Calculated properties

r²SCAN gives orthorhombic Hf3NiPt2 (Cmcm) an incompressibility of 180 GPa.

r²SCAN gives Fe2WAl (Fm-3m) an incompressibility of 187 GPa.

r²SCAN predicts that monoclinic KPS4Sn (P21) has an incompressibility of 14 GPa.

r2SCAN+U predicts that triclinic BaO3V (P1) has an incompressibility of 121 GPa.

r2SCAN+rVV10 predicts that tetragonal LiMg2S8TlZn4 (P-4) has an incompressibility of 64 GPa.

r2SCAN+rVV10 gives orthorhombic Au2BeO4 (Fddd) an incompressibility of 145 GPa.

r2SCAN+U predicts that rhombohedral O14P3Ti2V (R-3) has an incompressibility of 96 GPa.

r²SCAN gives orthorhombic Ni2P4Ra (Immm) an incompressibility of 104 GPa.